Computed values

According to r2SCAN shifted to the HSE06 gap, CuWO4 in P-1, No. 2 has an onset of direct absorption at 1 per μm of 3.93 eV, a calculated onset above band gap of 0.03 eV, an onset of direct absorption at 10 per μm of 4.01 eV, a direct absorption at 589 nm of 0.00 per μm and an efficiency of an ideal solar cell 0.5 μm thick by direct absorption of 0.1 %. At the r2SCAN shifted to the HSE06 gap level, Ba3Sc2TeO9 in P63mc, No. 186 shows an onset of direct absorption at 1 per μm of 5.55 eV, a calculated onset above band gap of 0.58 eV, an onset of direct absorption at 10 per μm of 5.95 eV, a direct absorption at 589 nm of 0.00 per μm and an efficiency of an ideal solar cell 0.5 μm thick by direct absorption of 0.0 %. At the r2SCAN+rVV10 shifted to the HSE06 gap level, RbMgAuSe2 in Cmme shows an onset of direct absorption at 1 per μm of 3.13 eV, a calculated onset above band gap of 0.21 eV, an onset of direct absorption at 10 per μm of 3.75 eV, a direct absorption at 589 nm of 0.00 per μm and an efficiency of an ideal solar cell 0.5 μm thick by direct absorption of 3.6 %. At the r2SCAN+rVV10 shifted to the HSE06 gap level, C2H10Ce2F10N2 in C2/c, No. 15 shows an onset of direct absorption at 1 per μm of 4.26 eV, a calculated onset above band gap of 0.02 eV, an onset of direct absorption at 10 per μm of 4.34 eV, a direct absorption at 589 nm of 0.00 per μm and an efficiency of an ideal solar cell 0.5 μm thick by direct absorption of 0.0 %. At the r2SCAN+U shifted to the HSE06 gap level, Ra2La2Fe4O11 in Cmmm, No. 65 shows an onset of direct absorption at 1 per μm of 3.61 eV, a calculated onset above band gap of 0.30 eV, an onset of direct absorption at 10 per μm of 3.79 eV, a direct absorption at 589 nm of 0.00 per μm and an efficiency of an ideal solar cell 0.5 μm thick by direct absorption of 0.7 %. At the r2SCAN+U shifted to the HSE06 gap level, TmNi2SbO6 in R3, No. 146 (remark: 4f levels left out) shows an onset of direct absorption at 1 per μm of 4.73 eV, a calculated onset above band gap of 0.50 eV, an onset of direct absorption at 10 per μm of 5.02 eV, a direct absorption at 589 nm of 0.00 per μm and an efficiency of an ideal solar cell 0.5 μm thick by direct absorption of 0.0 %. According to r2SCAN shifted to the HSE06 gap, TlNdP4O12 in P21/c, No. 14 (remark: 4f levels left out) has an onset of direct absorption at 1 per μm of 6.84 eV, a calculated onset above band gap of 0.07 eV, an onset of direct absorption at 10 per μm of 6.91 eV, a direct absorption at 589 nm of 0.00 per μm and an efficiency of an ideal solar cell 0.5 μm thick by direct absorption of 0.0 %. According to r2SCAN+rVV10 shifted to the HSE06 gap, CdBr2·2H2O in C2/m, No. 12 has an onset of direct absorption at 1 per μm of 4.87 eV, a calculated onset above band gap of 0.54 eV, an onset of direct absorption at 10 per μm of 5.47 eV, a direct absorption at 589 nm of 0.00 per μm and an efficiency of an ideal solar cell 0.5 μm thick by direct absorption of 0.0 %.